KNaPdSe$_2$ (#36) by DFT-PBEsol => bulk modulus 32 GPa